DFT results

MgAl [P2/m] (+1% uniaxial strain along [001], other dimensions held) was studied in SevenNet-0 (machine-learned potential), where its ΔE vs. the undeformed cell equals 0.349 meV atom⁻¹ and its uniaxial stress σ (positive in tension) equals 0.564 GPa. Within CHGNet 0.3.0 (machine-learned potential), rhombohedral Mg₅Zn₂O₇ [R-3m, No. 166] (uniaxial strain ε = -0.75% along [11-20]) is found to have a ΔE vs. the undeformed cell of 0.308 meV atom⁻¹ and a uniaxial stress σ (positive in tension) of -1.365 GPa. tetragonal Hg₂STe [P-4m2, No. 115] (+1% equibiaxial strain in (001)) was studied in DFT (PBEsol), where its ΔE vs. the undeformed cell equals 0.768 meV atom⁻¹ and its direction-averaged in-plane stress σip (positive for tension) equals 0.411 GPa. Within DFT (PBE), cubic BaPbTiSnO₆ [F-43m, No. 216] (uniaxial strain ε = -2.4% along [001]) is found to have a ΔE vs. the undeformed cell of 5.520 meV atom⁻¹ and a uniaxial stress σ (positive in tension) of -5.561 GPa. A two-dimensional structure of Bi₂SSeTe (biaxially strained in plane by +1.5%) was studied in PBE+D3, where its ΔE vs. the undeformed cell equals 3.486 meV atom⁻¹ and its average in-plane stress σ2D (+ tensile, − compressive) equals 1.167 N/m. RbBSe3 [P21/c] (+0.8% biaxial strain in the (100) plane) was studied in PET-OMAD-S (machine-learned potential), where its ΔE vs. the undeformed cell equals 0.469 meV atom⁻¹ and its direction-averaged in-plane stress σip (positive for tension) equals 0.325 GPa. Within PBE+D3(BJ), monoclinic Mo₂SSe₃ [P2/m, No. 10] ([010], [001] shear strain component = +1.5%) is found to have a ΔE vs. the undeformed cell of 0.303 meV atom⁻¹ and a σ_shear of 0.339 GPa. A two-dimensional structure of Mo₂S₃Te (biaxially strained in plane by +3%) was studied in SevenNet-0 (machine-learned potential), where its ΔE vs. the undeformed cell equals 21.76 meV atom⁻¹ and its average in-plane stress σ2D (+ tensile, − compressive) equals 3.548 N/m. monoclinic ZrPtSe₄ [P2/m, No. 10] ([001], [010] shear strain component = +2.25%) was studied in rev-vdW-DF2, where its ΔE vs. the undeformed cell equals 1.059 meV atom⁻¹ and its σ_shear equals 0.623 GPa. high-temperature LaIr₂Si₂ (uniaxial ε_[001] = +2%, ε⊥ = 0) was studied in DFT (PBEsol), where its ΔE vs. the undeformed cell equals 5.304 meV atom⁻¹ and its uniaxial stress σ (positive in tension) equals 5.005 GPa. InBP2 [P-4m2] (+1% biaxial strain in the (001) plane) was studied in LAK, where its ΔE vs. the undeformed cell equals 1.857 meV atom⁻¹ and its direction-averaged in-plane stress σip (positive for tension) equals 1.727 GPa. cubic CdPb₃Te₄ [Pm-3m, No. 221] (+1.6% equibiaxial strain in (001)) was studied in GFN1-xTB (tight binding), where its ΔE vs. the undeformed cell equals 11.55 meV atom⁻¹ and its direction-averaged in-plane stress σip (positive for tension) equals 3.638 GPa. Within PET-OMat-S+D3(BJ) (machine-learned potential), tetragonal KLaTi₂O₆ [P4/mmm, No. 123] (+1.2% equibiaxial strain in (001)) is found to have a ΔE vs. the undeformed cell of 3.476 meV atom⁻¹ and a direction-averaged in-plane stress σip (positive for tension) of 3.779 GPa. Within MACE-MPA-0+D3(BJ) (machine-learned potential), 2H-WSe2 [P63/mmc] (-1.5% biaxial strain in the (0001) plane) is found to have a ΔE vs. the undeformed cell of 6.550 meV atom⁻¹ and a direction-averaged in-plane stress σip (positive for tension) of -3.502 GPa. Within PET-OMat-S+D3(BJ) (machine-learned potential), trigonal WMoS₃Se [P3m1, No. 156] (uniaxial strain ε = -2.4% along [0001]) is found to have a ΔE vs. the undeformed cell of 2.101 meV atom⁻¹ and a uniaxial stress σ (positive in tension) of -1.641 GPa. Within PET-OMat-S (machine-learned potential), rhombohedral PtCu₆ [R-3m, No. 166] (-2% equibiaxial strain in (0001)) is found to have a ΔE vs. the undeformed cell of 9.511 meV atom⁻¹ and a direction-averaged in-plane stress σip (positive for tension) of -6.388 GPa. Within SCAN, hexagonal Si₄C₃Ge [P6₃mc, No. 186] (uniaxial strain ε = -4.5% along [0001]) is found to have a ΔE vs. the undeformed cell of 35.90 meV atom⁻¹ and a uniaxial stress σ (positive in tension) of -19.73 GPa. ferroelectric LiNbO₃ [R3c, No. 161] (+1.5% biaxial strain in (0001), no Poisson relaxation) was studied in MACE-MPA-0 (machine-learned potential), where its ΔE vs. the undeformed cell equals 3.459 meV atom⁻¹ and its direction-averaged in-plane stress σip (positive for tension) equals 3.188 GPa. Within rigid-ion Morse (force field), alpha-quartz GeO₂ [P3₂21, No. 154] (-2% equibiaxial strain in (10-10)) is found to have a ΔE vs. the undeformed cell of 1.422 meV atom⁻¹ and a direction-averaged in-plane stress σip (positive for tension) of -0.732 GPa. rhombohedral Sn₃SSe₅ [R3, No. 146] (+0.75% equibiaxial strain in (0001)) was studied in PBE+D3(BJ), where its ΔE vs. the undeformed cell equals 0.969 meV atom⁻¹ and its direction-averaged in-plane stress σip (positive for tension) equals 0.835 GPa. ZnSiO3 [Ibam] (+2% biaxial strain in the (100) plane, other dimensions held) was studied in MACE-MPA-0 (machine-learned potential), where its ΔE vs. the undeformed cell equals 11.10 meV atom⁻¹ and its direction-averaged in-plane stress σip (positive for tension) equals 5.947 GPa. tetragonal Sr₂GaNbO₆ [P4/mmm, No. 123] ([100], [001] shear strain component = +2.4%) was studied in PW91, where its ΔE vs. the undeformed cell equals 1.959 meV atom⁻¹ and its σ_shear equals 2.009 GPa. Within MACE-MPA-0 (machine-learned potential), tetragonal HfSnSi₂O₈ [I-4m2, No. 119] (uniaxial ε_[001] = -1.5%, ε⊥ = 0) is found to have a ΔE vs. the undeformed cell of 3.553 meV atom⁻¹ and a uniaxial stress σ (positive in tension) of -7.024 GPa. δ2-MoN (uniaxial ε_[0001] = +2.25%, ε⊥ = 0) was studied in SevenNet-l3i5 (machine-learned potential), where its ΔE vs. the undeformed cell equals 11.34 meV atom⁻¹ and its uniaxial stress σ (positive in tension) equals 15.41 GPa. cubic Co₃O₄ [Fd-3m, No. 227] (-2.25% equibiaxial strain in (111)) was studied in SevenNet-l3i5 (machine-learned potential) (remark: not the ground state), where its ΔE vs. the undeformed cell equals 8.183 meV atom⁻¹ and its direction-averaged in-plane stress σip (positive for tension) equals -6.125 GPa. tetragonal TaNbCo₆ [P4/mmm, No. 123] (uniaxial strain ε = +2% along [100]) was studied in MACE-MPA-0 (machine-learned potential), where its ΔE vs. the undeformed cell equals 3.177 meV atom⁻¹ and its uniaxial stress σ (positive in tension) equals 4.195 GPa. Within CHGNet 0.3.0 (machine-learned potential), monoclinic InAl₅N₆ [Cm, No. 8] (+2.4% biaxial strain in (100), no Poisson relaxation) is found to have a ΔE vs. the undeformed cell of 14.82 meV atom⁻¹ and a direction-averaged in-plane stress σip (positive for tension) of 8.269 GPa. Within PET-OMat-S (machine-learned potential), tetragonal NbNi₉Ga₂ [P4/mmm, No. 123] (+2% equibiaxial strain in (001)) is found to have a ΔE vs. the undeformed cell of 6.489 meV atom⁻¹ and a direction-averaged in-plane stress σip (positive for tension) of 4.197 GPa. trigonal SiGe [P-3m1, No. 164] (+3% equibiaxial strain in (0001)) was studied in Tersoff (force field), where its ΔE vs. the undeformed cell equals 22.75 meV atom⁻¹ and its direction-averaged in-plane stress σip (positive for tension) equals 5.447 GPa. Within DFT (PBEsol), rhombohedral KBe₂BO₃F₂ [R32, No. 155] (uniaxial strain ε = -0.8% along [11-20]) is found to have a ΔE vs. the undeformed cell of 0.508 meV atom⁻¹ and a uniaxial stress σ (positive in tension) of -1.585 GPa. Within PET-OMat-S (machine-learned potential), orthorhombic CrW₂CN₂ [Amm2, No. 38] (uniaxial strain ε = +0.5% along [100]) is found to have a ΔE vs. the undeformed cell of 0.558 meV atom⁻¹ and a uniaxial stress σ (positive in tension) of 3.671 GPa. orthorhombic GeS (+1% equibiaxial strain in (100)) was studied in rev-vdW-DF2, where its ΔE vs. the undeformed cell equals 1.227 meV atom⁻¹ and its direction-averaged in-plane stress σip (positive for tension) equals 0.963 GPa.